Task: estimate the r²SCAN+rVV10 result for a surface Ti atom (bonded to 5 O, and to Cl of the adsorbate; 1.5 Å below the adsorbate-free surface's top heavy atom) beside the adsorbed product of the step O-H* + TiCl4 → O-TiCl3* + HCl on TiO<sub>2</sub>(001) (anatase, hydroxylated, terminal OH at 4.7 nm⁻²) (coverage 0.78 × 10¹⁴ cm⁻²) (remark: the real surface's full reconstruction is left out; the product may have lower forms).
Answer: minimum Ti–O bond length 1.81 Å, longest Ti–O bond 2.06 Å and bond length between surface Ti and adsorbate Cl 2.45 Å